non-crystalline In-Ga oxide of metal composition In:Ga = 1:2, O atom (bonded to 3 In; 3.49 Å from the defect) at interstitial H (charge -1; as H on metal; nearest metals In at 1.8 Å, In at 1.9 Å, Ga at 2.6 Å, Ga at 3.0 Å and Ga at 3.1 Å) by HSE06 on r²SCAN geometries (remark: such values missed their lab check; a learned potential made the glass; usually not the lowest form at this charge; includes a lasting rearrangement of the glass) => nuclear quadrupole coupling constant C_Q of ¹⁷O 3.04 MHz
a-InGaZnO4 at a low density of 5.24 g/cm³, O atom (bonded to 1 Ga and 3 Zn; 3.52 Å from the defect) at an O vacancy with one H 3.7 Å away (charge -1; as H on metal; the missing O was bonded to 1 In and 2 Zn; the metals nearest to the vacant site are In at 1.7 Å, Zn at 1.8 Å, Zn at 1.9 Å, Zn at 2.5 Å and Zn at 3.2 Å) by HSE06 on r²SCAN geometries (remark: such values missed their lab check; a learned potential made the glass; metals trap two of the electrons, and in HSE06 such forms are almost never as stable as charge +1) => nuclear quadrupole coupling constant C_Q of ¹⁷O -3.17 MHz
In-Ga-Zn oxide (amorphous, 2:3:1 metal atomic ratio), O atom (bonded to 2 In and 2 Ga at 1.95 to 2.30 Å), sample 8, generated by quenching, no defect introduced by HSE06 on r²SCAN geometries (remark: such values missed their lab check; a learned potential made the glass) => nuclear quadrupole coupling constant C_Q of ¹⁷O 2.48 MHz
non-crystalline In-Zn oxide of metal composition In:Zn = 5:1, O atom (bonded to 3 In and 1 Zn; 3.86 Å from the defect) at interstitial H (charge +1; as a hydroxyl; nearest metals Zn at 2.5 Å, In at 2.6 Å, In at 2.6 Å, In at 3.0 Å and Zn at 3.2 Å) by LAK on r²SCAN geometries (remark: such values missed their lab check; a learned potential made the glass) => nuclear quadrupole coupling constant C_Q of ¹⁷O -3.28 MHz
In-Ga-Zn oxide (amorphous, 2:1:3 metal atomic ratio), O atom (bonded to 1 In and 3 Zn; 3.44 Å from the defect) at an O vacancy (charge +2; the missing O was bonded to 2 In and 2 Zn; nearest metals In at 2.4 Å, In at 2.4 Å, Zn at 2.6 Å, Zn at 3.4 Å and Zn at 3.5 Å) by HSE06 on r²SCAN geometries (remark: such values missed their lab check; a learned potential made the glass) => nuclear quadrupole coupling constant C_Q of ¹⁷O 3.24 MHz
amorphous Ga2O3, O atom (bonded to 4 Ga at 1.91 to 2.25 Å), defect-free, quenched sample 5 by HSE06 on r²SCAN geometries (remark: such values missed their lab check; a learned potential made the glass; the sign means little, as η is near 1) => nuclear quadrupole coupling constant C_Q of ¹⁷O 2.33 MHz
In-Ga-Zn oxide (amorphous, 1:1:2 metal atomic ratio), O atom (bonded to 1 In and 2 Ga at 1.88 to 2.16 Å), sample 8, generated by quenching, no defect introduced by r2SCAN (remark: such values missed their lab check; a learned potential made the glass) => nuclear quadrupole coupling constant C_Q of ¹⁷O 6.50 MHz, ηQ 0.55
non-crystalline Ga-Zn oxide of metal composition Ga:Zn = 1:1, O atom (bonded to 2 Ga and 2 Zn; to 2 Ga and 1 Zn without the defect; 3.68 Å from the defect) at interstitial H (charge -1; as a hydroxyl; nearest metals Zn at 2.3 Å, Zn at 2.4 Å, Ga at 2.6 Å, Zn at 2.9 Å and Ga at 2.9 Å) by LAK on r²SCAN geometries (remark: such values missed their lab check; a learned potential made the glass; metals trap two of the electrons; includes a lasting rearrangement of the glass; the sign means little, as η is near 1) => nuclear quadrupole coupling constant C_Q of ¹⁷O 3.45 MHz
non-crystalline In-Ga oxide of metal composition In:Ga = 2:1, O atom (bonded to 2 In and 1 Ga at 1.89 to 2.04 Å), sample 6, generated by quenching, no defect introduced by r2SCAN (remark: such values missed their lab check; a learned potential made the glass) => nuclear quadrupole coupling constant C_Q of ¹⁷O 5.68 MHz, ηQ 0.29
amorphous form of In2O3, O atom (bonded to 4 In; 2.79 Å from the defect) at an O vacancy (charge 0; the missing O was bonded to 4 In; nearest metals In at 1.7 Å, In at 2.0 Å, In at 2.3 Å, In at 2.7 Å and In at 3.4 Å) by r2SCAN (remark: such values missed their lab check; a learned potential made the glass) => nuclear quadrupole coupling constant C_Q of ¹⁷O -1.18 MHz, ηQ 0.65
In-Ga-Zn oxide (amorphous, 4:1:1 metal atomic ratio), O atom (bonded to 2 In and 1 Zn; 2.57 Å from the defect) at an O vacancy holding one H (charge +1; as H on metal; the missing O was bonded to 3 In; nearest metals In at 2.1 Å, In at 2.2 Å, In at 2.2 Å, In at 3.0 Å and In at 3.5 Å) by r2SCAN (remark: such values missed their lab check; a learned potential made the glass) => nuclear quadrupole coupling constant C_Q of ¹⁷O 6.42 MHz, ηQ 0.34
amorphous In-Ga-Zn oxide (In:Ga:Zn = 3:1:1), O atom (bonded to 2 In, 1 Ga and 1 Zn; 2.22 Å from the defect) at an O vacancy with one H 4.0 Å away (charge -1; as H on metal; the missing O was bonded to 2 In and 2 Zn; the metals nearest to the vacant site are Ga at 1.6 Å, In at 1.6 Å, Zn at 2.1 Å, Ga at 3.2 Å and Zn at 3.4 Å) by LAK on r²SCAN geometries (remark: such values missed their lab check; a learned potential made the glass; it may ionize in a larger cell; metals trap two of the electrons, and in HSE06 such forms are almost never as stable as charge +1) => nuclear quadrupole coupling constant C_Q of ¹⁷O 2.40 MHz
non-crystalline Ga-Zn oxide of metal composition Ga:Zn = 1:2, O atom (neighbours Zn at 1.93 Å (which has 4 O), Zn at 1.97 Å (4 O), Zn at 2.14 Å (5 O), Zn at 2.24 Å (4 O); 2.74 Å from the defect) at interstitial H (charge -1; as H on metal; nearest metals Zn at 1.6 Å, Zn at 1.7 Å, Zn at 2.3 Å, Zn at 2.5 Å and Ga at 2.9 Å) by HSE06 on r²SCAN geometries (remark: such values missed their lab check; a learned potential made the glass; usually not the lowest form at this charge; the sign means little, as η is near 1) => nuclear quadrupole coupling constant C_Q of ¹⁷O 2.47 MHz, ηQ 0.88
non-crystalline In-Ga oxide of metal composition In:Ga = 1:1, O atom (bonded to 2 In and 1 Ga; 3.32 Å from the defect) at an O vacancy with one H 3.7 Å away (charge -1; as H on metal; the missing O was bonded to 1 In and 2 Ga; the metals nearest to the vacant site are In at 1.5 Å, In at 2.0 Å, In at 2.4 Å, In at 3.3 Å and Ga at 3.3 Å) by HSE06 on r²SCAN geometries (remark: such values missed their lab check; a learned potential made the glass; it may ionize in a larger cell; metals trap two of the electrons, and in HSE06 such forms are almost never as stable as charge +1) => nuclear quadrupole coupling constant C_Q of ¹⁷O 5.92 MHz
In-Ga-Zn oxide (amorphous, 1:4:1 metal atomic ratio), O atom (bonded to 1 Ga and 2 Zn; 2.90 Å from the defect) at an O vacancy holding one H (charge +1; as H on metal; the missing O was bonded to 1 In and 2 Ga; nearest metals Ga at 1.8 Å, Ga at 1.9 Å, In at 2.4 Å, Ga at 3.2 Å and Ga at 3.5 Å) by HSE06 on r²SCAN geometries (remark: such values missed their lab check; a learned potential made the glass) => nuclear quadrupole coupling constant C_Q of ¹⁷O 5.54 MHz
amorphous In-Ga-Zn oxide (In:Ga:Zn = 1:1:4), O atom (bonded to 1 In and 3 Zn at 1.92 to 2.27 Å), defect-free, quenched sample 5 by r2SCAN (remark: such values missed their lab check; a learned potential made the glass) => nuclear quadrupole coupling constant C_Q of ¹⁷O -2.53 MHz, ηQ 0.70